Calculated properties

Formula  Space group  Case  Method  Remark  Result
SiH3(NMe2) adsorbed on hydroxylated wurtzite ZnO(10-10), with 3.0 terminal OH, 3.0 bridging OH and 3.0 H2O per nm²  -  not dissociated, surface concentration 0.75E14 cm-2  RPBE-D3//r2SCAN+rVV10  not checked against measurements; at best metastable, as a reacted form is lower in r2SCAN+rVV10  adsorbate binding energy Eb (more negative = stronger binding) -0.57 eV
pair of neutral K and Pb atoms in vacuum  -  lowest electronic state found, relative to the separated-atom limit  scalar-relativistic r2SCAN  not checked against measurements; lacks spin-orbit coupling, which matters here  interatomic potential at 1.6 Å 20.99 eV; interatomic potential at 1.8 Å 10.42 eV; interatomic potential at 2 Å 5.151 eV; interatomic potential at 2.2 Å 2.301 eV; interatomic potential at 2.4 Å 0.499 eV; interatomic potential at 2.6 Å -0.523 eV
cleavage of the Si–Br bond in Si(SiH3)3–Br (a cluster model of halogen-etched silicon) by H3PO4 in aqueous solution  -  3 additional explicit water molecules, 1 M etchant, associative mechanism  ωB97M-V/SMD//B3LYP-D4  this method missed its lab check; no saddle was found, so a constrained structure stands in for it  ΔG of TS2 vs. separated reactants (Si–Br cleavage, 25 °C) 49.7 kJ mol⁻¹
β-ZrF4(100)  -  reaction Zr* + 4 F* + 2 THF(g) → Zr vacancy + ZrF4(THF)2(g) at a top Zr atom (originally bonded to 6 F), 1.54 nm² cell  r2SCAN+rVV10  not checked against measurements  overall reaction energy per atom removed 1.48 eV
gaseous ZrCl2(OEt)⁺  -  singlet, cation of: dichloro(ethoxo)zirconium  ωB97X-D3(BJ)  -  Hirshfeld charge q(Zr) 1.10 e; Hirshfeld atomic charge of each Cl -0.07 e; net Hirshfeld charge on the ethoxide ligand 0.05 e
aqueous cleavage of the Ge-Ge bond of GeH2(GeH3)-GeH3 (a cluster model of germanium) by HF with H3O⁺  -  3 additional explicit water molecules, 1 M preassociated etchant, direct pathway without adduct formation  ωB97M-V/C-PCM//B3LYP-D4  this method missed its lab check; ωB97M-V's barriers for Ge and SiGe are far above those from measured etch rates  Gibbs free energy barrier at 25 °C (largest rise from the reactants or any preceding minimum) 205.2 kJ mol⁻¹; log₁₀(k_TST/s⁻¹) per bond (25 °C, [preassociated etchant] = 1 M) -23.2
gaseous AlH2(NCO)  -  name: dihydrido(isocyanato)aluminium  ωB97M-V//ωB97X-D3(BJ)  -  cation relaxation energy (E_relaxed − E_neutral geometry) -0.15 eV; E(anion//anion) − E(anion//neutral) -0.38 eV
individual Mn atom on substrate-free graphene with an isolated C monovacancy  -  -  HSE06+rVV10 on r2SCAN+rVV10 geometries  not checked against measurements; leaving the opening costs more  penetration barrier through the sheet from the landing site 2.83 eV
cubic C  Fd-3m  substitutional niobium, most stable configuration of each charge state  r2SCAN  -  relaxation volume in charge state 0 15.5 Å³; biaxial strain coefficient of the defect formation energy ((001) plane, tensile positive), lowest value over all orientations, charge state 0 -820 meV/%; maximum dE_f/dε over defect orientations for biaxial tensile strain in the (001) plane, charge state 0 -699 meV/%; lowest slope of formation energy vs. tensile strain among defect orientations, uniaxial stress along [110], charge 0 -404 meV/%; strain derivative of the defect formation energy for uniaxial stress along [110] (tensile strain positive), charge state 0, maximum over defect orientations -345 meV/%
reaction Ru(cymene)(tmm)* + O* → Ru(cyclo[C(CH(CH3)2)CHCHC(CH2)CHCH])(tmm)* + OH* on Ru(0001)  -  cymene: p-cymene, tmm: trimethylenemethane  harmonic transition-state theory on RPBE//rev-vdW-DF2  -  log10 of the forward rate coefficient in s⁻¹ per surface site at 200 °C, for unit coverages of the reactants -1.7; log10 of the forward rate coefficient in s⁻¹ per surface site at 300 °C, for unit coverages of the reactants 0.9; log10 of the forward rate coefficient in s⁻¹ per surface site at 400 °C, for unit coverages of the reactants 2.6; log10(k_rev/s⁻¹) at 300 °C, per site at unit coverages -14.2
amorphous oxide with a metal composition of In:Ga:Zn = 3:1:2  -  In atom (bonded to 6 O; to 5 O without the defect; 3.96 Å from the defect) at an O vacancy (charge 0; the missing O was bonded to 1 In, 1 Ga and 2 Zn; nearest metals In at 1.4 Å, Zn at 1.8 Å, Zn at 2.6 Å, Ga at 3.0 Å and Ga at 3.6 Å)  LAK on r2SCAN geometries  such values missed their lab check, which had only other elements; a learned potential made the glass  ¹¹⁵In NQCC (C_Q) 138 MHz
a Si dangling bond (backed by two N and one O) with added NH2 near the interface of Si4O5N2 on Si(001)  -  1.9 Å into the amorphous Si4O5N2 from interface 1  r2SCAN  one site in one model; the site was built around H, so may be tight; a lower structure may be missing; not checked against measurements  BE relative to a free NH2 radical (positive = bound), charge state 0 initial and final 4.60 eV; binding energy (positive if bound) relative to a free NH2 radical (Fermi level at the VBM of Si) 3.91 eV; binding energy (positive if bound) relative to a free NH2 radical (Fermi level at mid-gap of Si) 4.29 eV; binding energy (positive if bound) relative to a free NH2 radical (Fermi level at the CBM of Si) 4.60 eV
monoclinic (P21/c) Hf0.5Zr0.5O2 with Cd on 6.25% of the cation sites and compensating vacancies on 3.12% of the O sites  -  stress-free, one quasi-random Hf15Zr15Cd2O62 cell  PBEsol  not checked against measurements  ΔE vs. Pca2_1 -49.6 meV per formula unit
shorted metal-ferroelectric-metal structure of Pca2_1 Hf0.5Zr0.5O2(001) with W(110) as top and bottom electrodes  -  8 cation planes thick, ordered alloy, bcc W strained to fit the film, abrupt single-domain model, polarization counted from cubic fluorite, with Nb in place of all the outermost cations and 1/2 O added for each outermost cation at its top interface, polarized toward the top interface, planes counted from the interface that the polarization points away from  r2SCAN+rVV10  not checked against measurements  out-of-plane polar cation–anion displacement in cation layer 2 0.28 Å; out-of-plane polar cation–anion displacement in cation layer 3 0.29 Å; out-of-plane polar cation–anion displacement in cation layer 4 0.29 Å; out-of-plane polar cation–anion displacement in cation layer 5 0.29 Å; out-of-plane polar cation–anion displacement in cation layer 6 0.30 Å; out-of-plane polar cation–anion displacement in cation layer 7 0.30 Å
adsorbate-free Cu(111)  -  surface Cu atom (bonded to 9 Cu, and to I of the adsorbate; 0.2 Å below the adsorbate-free surface's top heavy atom) beside intact adsorbed IF5, adsorption density 1.14 nm⁻²  PBEsol ΔSCF on r2SCAN+rVV10 geometries  its lab check passed, but had no case like this; partly dissociated, with a bond stretched by over 18%  Cu 2p3/2 core-level binding energy relative to EF (calibrated against one experimental peak) 933.07 eV; copper 2p3/2 core-electron binding energy shift (ΔCEBE) from the same level in the substrate 0.26 eV
Ce-substituted HfO2 (monoclinic, P21/c) with a Ce cation fraction of 12.5%  -  coherent with the (111) plane of the polar phase at +2% biaxial strain, in its own most stable orientation, one SQS supercell (Hf28Ce4O64)  r2SCAN  not checked against measurements  min(apc, bpc, cpc) 5.016 Å; intermediate pseudocubic lattice constant 5.164 Å; longest pseudocubic lattice parameter 5.354 Å